{"formula": "rhombohedral MgSnS₃", "sg": "R3̄, rhombohedral", "xc": "HSE06+D3(BJ)", "electron effective mass m* [mₑ]": 0.64}
{"formula": "cubic Cu₂In", "sg": "Fd3̄m, cubic", "xc": "WC", "remark": "without LO-TO splitting", "top zone-centre optical mode [cm-1]": 319}
{"formula": "tetragonal TaTi₂Mo₅", "sg": "I4/mmm, tetragonal", "xc": "PET-OMAD-S (machine-learned potential)", "remark": "without LO-TO splitting", "top zone-centre optical mode [cm-1]": 286}
{"formula": "ZnCu3O4", "sg": "Pmm2", "xc": "rVV10", "electronic density of states near the Fermi level (within about 0.2 eV) [states/eV per atom]": 0.485, "electron spin polarization in an energy window around E_F [%]": 3.85, "maximum spin magnetic moment on a single atom [Bohr magnetons]": 0.112}
{"formula": "cubic SrF2", "sg": "Fm-3m", "case": "started as fluorite", "xc": "DFT (LDA)", "E_form [eV atom⁻¹]": -4.18, "measured": "formation enthalpy -1216.3 kJ/mol (298 K)"}
{"formula": "Ir2PtNi", "sg": "Pmmm", "xc": "DFT-PBEsol", "incompressibility [GPa]": 323}
{"formula": "orthorhombic CaLaAu₄", "sg": "Imm2, orthorhombic", "xc": "r2SCAN+SOC", "E_form [eV atom⁻¹]": -0.83}
{"formula": "Mg2CdZnO4", "sg": "P4mm", "case": "-4.5% biaxial strain in the (001) plane", "xc": "DFT (r2SCAN)", "volume [Å^3/atom]": 10.8}